DFT results

When S substituting for Te (8-fold site) in Y7Co2Te2 (space group Imm2) (1 in 6) is calculated with SevenNet-l3i5 (machine-learned potential), the substitution energy E_sub is -0.54 eV.
When a HHoO(110) slab (space group F-43m, no. 216) (film thickness 5.5 Å) is calculated with r²SCAN, the net magnetic moment μ is 1.33 μB/atom.
We ran HSE06 on an AsCoHf(010) slab (space group Pnma, no. 62) (film thickness 9.4 Å) and found that its average DOS within approximately ±0.2 eV of the Fermi level is 0.361 states/eV per atom.
When Au2Sb5Se6Si (space group Cm, no. 8) (dopants on mutually distant sites) is calculated with r²SCAN (remark: doubtful: it includes the strain energy of another functional's geometry), the pair interaction energy (negative = attractive) is 0.153 eV.
We ran PBEsol on neutral antisite aluminum on the zinc sublattice in Al4Mg5Zn4 (space group P-1, no. 2) (26-atom cell, μi = μi(pure element)) and found that its formation enthalpy is 0.38 eV.
When Pt substituting for Au in La2AuIn8 (space group P4/mmm) (1 in 4) is calculated with r²SCAN, the average DOS within approximately ±0.4 eV of the Fermi level is 0.418 states/eV per atom.
We ran MS-B86bl on the (10-10) surface of RhSn (space group P63/mmc) (10.1 Å film) (remark: doubtful) and found that its average DOS within approximately ±0.2 eV of the Fermi level is 0.311 states/eV per atom.
We ran PBEsol on VZn2Ga (space group P4/mmm) and found that its bulk elastic modulus is 137 GPa.
When Mn2Fe4Ni (space group R-3m) is calculated with MACE-MPA-0 (machine-learned potential), the c44 is 65.22 GPa, the VRH Poisson's ratio is 0.211, the longitudinal sound speed in the polycrystalline material is 4.878 km s⁻¹, the polycrystalline transverse sound velocity is 2.951 km s⁻¹ and the Debye temperature from elastic constants is 439.0 K.
When a neutral Ge vacancy in GeAl2O4 (space group Ama2) (42-atom cell) is calculated with HSE06, the computed largest energy gap near the Fermi level is 3.651 eV, the computed HOMO-LUMO gap is 1.806 eV, the total magnetic moment per cell is 0.000 μB and the largest single-site spin moment (m_max) is 0.178 μB.
When BaO5Pr2Zn (space group I4/mcm, no. 140) is calculated with r²SCAN, the average DOS within approximately ±0.4 eV of the Fermi level is 0.144 states/eV per atom, the spin polarization around the Fermi energy is 100 % and the largest single-site spin moment (m_max) is 1.885 μB.
We ran r²SCAN on an AgAuPdSn(110) slab (space group F-43m, no. 216) (film thickness 4.6 Å) and found that its avg. NN distance rNN is 2.763 Å, its film thickness measured between the outermost atomic centers is 2.802 Å and its shortest nearest-neighbor distance is 2.738 Å.
We ran HSE06 on a fluorine-on-nitrogen substitution (site 2 of 6) in HfN6Ti4Zr (space group P3m1, no. 156) (1 in every 24 substituted) and found that its average DOS within approximately ±0.4 eV of the Fermi level is 0.314 states/eV per atom.
We ran r²SCAN on a PbSn2Te3(100) slab (space group Immm, no. 71) (film thickness 11.2 Å) (remark: doubtful: the gap is so narrow that the bands may be crossed or inverted) and found that its computed lowest direct bandgap is 0.155 eV.
We ran HSE06 on a Ba2BiI(11-20) slab (space group R-3m, no. 166) (film thickness 12.6 Å) (remark: doubtful: it includes the strain energy of another functional's geometry) and found that its surface formation energy is 0.47 J m-2.
We ran rMS-RPBEl on Se substituting for Cl in Na3InCl6 (space group R-3) (1 in 18) (remark: doubtful: it includes the strain energy of another functional's geometry) and found that its substitution energy E_sub is 2.54 eV.
When Rb substituting for Ba (site 1 of 2) in Ba4GaTaO8 (space group Cmmm) (12.5% Rb) is calculated with HSE06, the computed largest energy gap near the Fermi level is 3.484 eV, the computed HOMO-LUMO gap is 1.419 eV, the total magnetic moment per cell is 1 μB and the largest single-site spin moment (m_max) is 0.832 μB.
When an AlSc5Zn4(101) slab (space group P4/mmm, no. 123) (film thickness 13.0 Å) is calculated with HSE06, the E_vac − EF is 3.63 eV.
We ran r²SCAN on a Hf3N(10-10) slab (space group R-3c, no. 167) (film thickness 8.0 Å) and found that its surface formation energy is 2.34 J m-2.
When an aluminum-on-lead substitution in rutile plumbic oxide (1 in every 8 substituted) is calculated with optB88-vdW, the substitution energy E_sub is -3.89 eV.
When an IrMn2Si(110) slab (space group F-43m, no. 216) (film thickness 6.1 Å) is calculated with PBEsol (remark: doubtful), the E_vac − EF is 4.74 eV.
We ran r2SCAN+D3(BJ) on a zinc-on-gallium substitution in GaI2 (digallium tetraiodide) (space group C2/m, no. 12) (1 in every 8 substituted) (remark: doubtful: it includes the strain energy of another functional's geometry) and found that its substitution energy E_sub is 0.77 eV.
When neutral interstitial hydrogen in C3NSc8 (space group R-3m, no. 166) (periodic cell with 48 atoms) is calculated with PBEsol, the average DOS within approximately ±0.4 eV of the Fermi level is 0.703 states/eV per atom.
When a (100)-oriented film of CuHfSi2 (thickness t ≈ 7 Å) is calculated with SOGGA, the average DOS within approximately ±0.2 eV of the Fermi level is 0.577 states/eV per atom.